{"compound": "TiTe2", "system": "sheet", "method": "SevenNet-0 (machine-learned potential)", "min. optical phonon freq. at Γ (imag. as negative) [cm^-1]": 63.92}
{"compound": "GeN2Zn", "space_group": "P3m1", "system": "cell parameters taken from ZnSiN2", "method": "PET-OMat-S (machine-learned potential)", "min. optical phonon freq. at Γ (imag. as negative) [cm^-1]": 85.42}
{"compound": "L10 PdPt", "space_group": "P4/mmm", "system": "ε_biax = +0.75% in the (001) plane", "method": "PET-OMat-S (machine-learned potential)", "min. optical phonon freq. at Γ (imag. as negative) [cm^-1]": 140.8}
{"compound": "HfO6Sr2Ti", "space_group": "I4/m", "method": "MACE-MPA-0+D3(BJ) (machine-learned potential)", "min. optical phonon freq. at Γ (imag. as negative) [cm^-1]": -37.10}
{"compound": "CCr3N3Ta", "space_group": "P3m1", "system": "+1.6% strain applied along the [0001] axis", "method": "GGA-PBEsol", "min. optical phonon freq. at Γ (imag. as negative) [cm^-1]": 144.3}
{"compound": "HfPtS4", "space_group": "P2/m", "method": "SevenNet-l3i5+D3(BJ) (machine-learned potential)", "min. optical phonon freq. at Γ (imag. as negative) [cm^-1]": 27.31}
{"compound": "Cl4Zr", "space_group": "P2/c", "method": "PBE+D3(BJ)", "min. optical phonon freq. at Γ (imag. as negative) [cm^-1]": 42.57, "relative permittivity εr (electronic contribution, averaged over directions)": 3.372, "long-wavelength index of refraction (isotropic average)": 1.836}
{"compound": "ordered K0.4Na0.6Br", "space_group": "I4/mmm", "method": "PET-MAD-S 1.6 (machine-learned potential)", "min. optical phonon freq. at Γ (imag. as negative) [cm^-1]": 30.59}
{"compound": "Na3As", "space_group": "Fm-3m", "system": "-1.5% uniaxial strain along [110], other dimensions held", "method": "SevenNet-0+D3(BJ) (machine-learned potential)", "min. optical phonon freq. at Γ (imag. as negative) [cm^-1]": 89.45}
{"compound": "AsSbSeTe2", "system": "2D form, both in-plane lattice constants changed by +3%", "method": "GGA-PBE", "min. optical phonon freq. at Γ (imag. as negative) [cm^-1]": 38.69}
{"compound": "NbO6Pb2Ti", "space_group": "P4/mmm", "method": "MACE-MPA-0 (machine-learned potential)", "min. optical phonon freq. at Γ (imag. as negative) [cm^-1]": -71.94}
{"compound": "ordered W0.5Mo0.5Se2", "system": "2D form, in-plane uniaxial ε = +2.25%, ⊥ shortest lattice translation, other dimensions kept constant", "method": "Stillinger-Weber (force field)", "min. optical phonon freq. at Γ (imag. as negative) [cm^-1]": 120.3}
{"compound": "Sn5S2Te3", "space_group": "I4/mmm", "method": "PET-MAD-S 1.6 (machine-learned potential)", "min. optical phonon freq. at Γ (imag. as negative) [cm^-1]": -120.3}
{"compound": "MoTe2", "system": "2D form, both in-plane lattice constants changed by +1%", "method": "CHGNet 0.3.0 (machine-learned potential)", "min. optical phonon freq. at Γ (imag. as negative) [cm^-1]": 89.41}
{"compound": "CdTe2", "space_group": "Pa-3", "method": "GGA-PBEsol", "min. optical phonon freq. at Γ (imag. as negative) [cm^-1]": 23.97}
{"compound": "TiS2", "system": "sheet", "method": "r²SCAN", "min. optical phonon freq. at Γ (imag. as negative) [cm^-1]": 107.2}